Simulation summary

1. ScSi2Y2 (P4/mbm), ion: N, by: interstitial, directions: 1: r2SCAN (on a learned potential's structures, which DFT didn't relax again where its forces were small, with any size correction from that potential's own relaxations) migration barrier for interstitial N along the easiest path 2.61 eV